DFT results

We ran DFT-r2SCAN on LaRh2Ir3 [P6/mmm] and found that its shear modulus G is 89.7 GPa, its modulus of elasticity is 237 GPa, its Poisson's ratio is 0.32, its mass density is 14.5 g cm⁻³, its bulk modulus is 220 GPa and its universal anisotropy index (5G_V/GR + KV/KR − 6) is 0.17.